- substitutional H on an O site (H_O) in low-density amorphous InGaZnO$_4$ (4.75 g/cm³), site mean: HSE06 (relaxed in HSE06) (remark: a learned potential made the glass; not checked against measurements; the RPA puts such levels lower in energy; some of its traps are shallow in r2SCAN, and may ionise in a larger cell) (1+/1−) defect level below the bottom of the conduction band -0.28 eV, (+1/-1) charge transition level below the conduction band minimum, after any downhill hop in each charge state -0.43 eV
- substitutional F at the O site in amorphous Ga$_2$O$_3$, O site originally coordinated by three Ga atoms at 1.84, 1.84 and 1.91 Å: r2SCAN meta-GGA (remark: a learned potential made the glass; not checked against measurements; one site in one model; may include the glass's own relaxation; the ion has left its site, so it's more like an interstitial near a neutral vacancy) (1+/1−) defect level below the bottom of the conduction band 0.15 eV
- a-InGaZnO (In:Ga:Zn = 2:1:1) with one O atom replaced by N, O site, d(O–Zn) = 1.91, 1.95 Å and d(O–In) = 2.18, 2.28 Å in the pristine structure: DD-PBE0 (remark: a learned potential made the glass; not checked against measurements, and a related check on crystals missed; a single hole may be bound too weakly; one site in one model) (1+/0) defect level below the bottom of the conduction band 1.33 eV, (0/1−) defect level below the bottom of the conduction band 1.07 eV, (1+/0) defect level above the top of the valence band 1.98 eV, (0/1−) defect level above the top of the valence band 2.24 eV
- O interstitial in 5:1:3 (In:Ga:Zn) amorphous In-Ga-Zn oxide, site mean: HSE06 (relaxed in HSE06) (remark: a learned potential made the glass; not checked against measurements, and a related check on crystals missed) (0/1−) defect level below the bottom of the conduction band 0.45 eV, (1−/2−) defect level below the bottom of the conduction band 1.05 eV, (0/2−) defect level above the top of the valence band 1.43 eV, (0/1−) defect level above the top of the valence band 1.73 eV, (1−/2−) defect level above the top of the valence band 1.14 eV